{"compound": "adsorbed SO2 on bare Ru(0001)", "system": "molecular adsorption, coverage 0.99 nm⁻²", "method": "r2SCAN+rVV10", "closest bonding distance of adsorbate S to surface Ru [angstrom]": 2.35, "closest bonding distance of adsorbate O to surface Ru [angstrom]": 2.08, "maximum adsorption-induced S–O bond length change [angstrom]": 0.128}